First-principles data

We ran r2SCAN+D3(BJ) on Te2As2Se [R-3m] and found that its mean atomic volume is 26.5 Å³/atom.

When Ca2SiTe2Se2 [Cmmm] is calculated with r2SCAN, the mean atomic volume is 31.0 Å³/atom.

When Pt3Zn2 [R-3m] is calculated with PBEsol, the mean atomic volume is 14.4 Å³/atom.

We ran MACE-MPA-0 (machine-learned potential) on Sc4FeCo3 [Fmmm] and found that its mean atomic volume is 15.3 Å³/atom.